First-principles data

monoclinic ZrO2 (space group P21/c), Al on Zr's site next to a vacancy of O, charge +2, spin 1/2, on the O site with 3 Zr at a mean 2.09 Å, about C1 symmetry, nucleus: Al with 5 O at 1.85 to 1.91 Å, part of the defect, 1.86 Å from the atom with the most spin by PBEsol on HSE06 geometries => quadrupole coupling eQVzz/h of ²⁷Al 5.66 MHz, net spin on the atom (in its Voronoi cell) -0.007 electrons
α-alumina (space group R-3c, #167), C–C complex (C_{Al}–C_{Al}), charge +3, spin 1/2, about C1 symmetry, nucleus: Al with 5 O at 1.82 to 1.99 Å, 1.99 Å from the atom with the most spin by DD-PBE0 on HSE06 geometries => quadrupole coupling eQVzz/h of ²⁷Al 8.18 MHz, net spin on the atom (in its Voronoi cell) -0.006 electrons